HSE predicts that In₃Al₃Sb₅P [Cm, No. 8] (remark: doubtful: it includes the strain energy of another functional's geometry) has a mixing energy relative to InAlSb₂ and InAlP₂ in the R3m structure of 10.97 meV/atom.
HSE gives ordered In₀.₅Al₀.₅Sb₀.₅P₀.₅ [Cm, No. 8] (remark: doubtful: it includes the strain energy of another functional's geometry) a mixing energy relative to InAlSb₂ and InAlP₂ in the R3m structure of 23.26 meV/atom.